Calculated properties

Zn4Zr3TiN8 (P3m1), (02-21) surface
functional: DFT-PBEsol
remark: may be polar
surface formation energy: 1.34 J m⁻²

Mg2TiTaO6 (P1)
functional: r2SCAN+U
remark: the magnetic order is undecided
max. atomic moment: 0.69 μ_B
J_s: 0.11 T